Compound & Symmetry & Method & Result \\
\hline
SrMgGe & P4/nmm & DFT-r2SCAN & density 3.90 g/cm^3; formation energy with respect to competing phases -88 meV atom⁻¹; cohesive energy (E_coh) 3.10 eV atom⁻¹; electronic DOS g(E_F) 0.02 per eV per atom \\
BaCu4Al & Cmmm & DFT-r2SCAN & density 6.59 g/cm^3; formation energy with respect to competing phases 112 meV atom⁻¹; cohesive energy (E_coh) 3.57 eV atom⁻¹; electronic DOS g(E_F) 0.43 per eV per atom \\
Rh2SbTe & P-6m2 & r²SCAN+rVV10 & density 9.77 g/cm^3; formation energy with respect to competing phases 36 meV atom⁻¹; cohesive energy (E_coh) 4.67 eV atom⁻¹; electronic DOS g(E_F) 0.51 per eV per atom \\
MnPt4Al3 & I4/mmm & DFT-r2SCAN & density 13.15 g/cm^3; formation energy with respect to competing phases 79 meV atom⁻¹; cohesive energy (E_coh) 5.53 eV atom⁻¹; electronic DOS g(E_F) 0.37 per eV per atom \\
HgTa2O6 & Pbcn & DFT-r2SCAN & density 9.36 g/cm^3; formation energy with respect to competing phases 36 meV atom⁻¹; cohesive energy (E_coh) 6.20 eV atom⁻¹ \\
Ac2O2Te & I4/mmm & r²SCAN+rVV10 & density 8.38 g/cm^3; formation energy with respect to competing phases -244 meV atom⁻¹; cohesive energy (E_coh) 6.50 eV atom⁻¹ \\
CsRu4Al2As2 & P4/mmm & DFT-r2SCAN & density 6.96 g/cm^3; cohesive energy (E_coh) 4.71 eV atom⁻¹; electronic DOS g(E_F) 0.853 per eV per atom \\
Ti2GeSeS4 & P21/m & DFT-r2SCAN & density 3.64 g/cm^3; formation energy with respect to competing phases 8 meV atom⁻¹; cohesive energy (E_coh) 4.61 eV atom⁻¹; electronic DOS g(E_F) 0.40 per eV per atom \\